We ran LDA on r²SCAN+rVV10 geometries on a shorted capacitor of polar (Pca21) HfO2 (111) between Cu(111) electrodes (6 cation planes thick, fcc Cu strained to fit the film, abrupt single-domain model, polarization counted from cubic fluorite) (remark: not checked against measurements; the electrode is strained by up to 6.2%; an electrode reconstructed) and found that its out-of-plane electric field in the film (negative if it opposes the polarization) is -1.1 MV/cm.